Calculated properties

When the Heusler ScCu2Al (110) surface (8.7 Å thin film) is calculated with r2SCAN meta-GGA, the mean nearest-neighbour distance is 2.592 angstrom, the film thickness t from the outermost nuclear positions is 6.966 angstrom and the minimum atomic pair distance r_min is 2.542 angstrom.